First-principles data

When ScMgIn (P-62m) is calculated with DFT (r2SCAN), the Sc 3d projected DOS at the Fermi level (states/eV per Sc atom) is 0.37, the In 5s projected DOS at the Fermi level (states/eV per In atom) is 0.001 and the In 5p projected DOS at the Fermi level (states/eV per In atom) is 0.080.
We ran DFT (r2SCAN) on Sc4Hf2C3S3 (C2/c) and found that its Sc 3d projected DOS at the Fermi level (states/eV per Sc atom) is 0.47, its Hf 5d projected DOS at the Fermi level (states/eV per Hf atom) is 0.51, its C 2p projected DOS at the Fermi level (states/eV per C atom) is 0.058 and its S 3p projected DOS at the Fermi level (states/eV per S atom) is 0.044.
When Y3GaS (Cmcm) is calculated with r2SCAN+rVV10, the Y 4d projected DOS at the Fermi level (states/eV per Y atom) is 0.75, the Ga 4s projected DOS at the Fermi level (states/eV per Ga atom) is 0.022, the Ga 4p projected DOS at the Fermi level (states/eV per Ga atom) is 0.28 and the S 3p projected DOS at the Fermi level (states/eV per S atom) is 0.029.
When epsilon-AuSn2 is calculated with DFT (r2SCAN), the Au 5d projected DOS at the Fermi level (states/eV per Au atom) is 0.063, the Sn 5s projected DOS at the Fermi level (states/eV per Sn atom) is 0.051 and the Sn 5p projected DOS at the Fermi level (states/eV per Sn atom) is 0.37.